r²SCAN ΔSCF on HSE06 geometries run on structural model 3 of SiO₂ on (001)-oriented Si, Si atom (bonded to 4 O at 1.62 to 1.63 Å; 4.1 Å into the amorphous SiO2 from the interface) in a stack (remark: atoms' shifts narrowly missed their lab check; one small model of the interface; the frozen core made Si's shifts 12% too large in test molecules; includes this model's interface dipole) finished: core-level shift (CLS) of Si 2p from its mean binding energy at interior sites of the silicon layer = 4.52 eV